DFT results

Task: estimate the r2SCAN and r2SCAN+rVV10 result for CsLuCdTe3 (space group Cmcm, #63).
Answer: low-frequency dielectric constant 11.8

Task: estimate the DFT (r2SCAN) result for LaPdP (space group P63/mmc, #194).
Answer: ħω_max 40 meV

Q: What does DFT (r2SCAN) give for NaY(BH4)4 (space group C2221)?
A: The Raman shift of the strongest line is 2317 1/cm, the percentage contribution of the strongest mode to the total integrated Raman intensity is 10, the Raman efficiency of the strongest peak is 63 ×10⁻⁹ per cm per sr, the total Raman scattering efficiency is 640 ×10⁻⁹ per cm per sr and the isotropic average of the electronic dielectric tensor is 2.33.

Q: What does r2SCAN+U give for SrMgV(PO4)2 (space group P-1, #2) (at 600 K)?
A: The κ_L ∥ a (within one 100 nm grain) is 1.7 W m⁻¹ K⁻¹, the κ_L along b in a single 100 nm grain is 1.3 W m⁻¹ K⁻¹ and the grain-interior phonon thermal conductivity parallel to c at 100 nm grain size is 1.3 W m⁻¹ K⁻¹.